At the r2SCAN+rVV10 level, AuAmBr6 (space group C2/m) shows an E_form of -0.93 eV per atom. According to r2SCAN meta-GGA, NaGaTeO5 (space group C2/c) has an E_form of -1.64 eV per atom. At the r2SCAN meta-GGA level, cerium plutonium tantalum nitride (Ce3Pu2TaN6) (space group C2/m, no. 12) shows an E_form of -1.60 eV per atom. According to r2SCAN+rVV10, alpha-Cu(H2PO2)2 has an E_form of -1.05 eV per atom.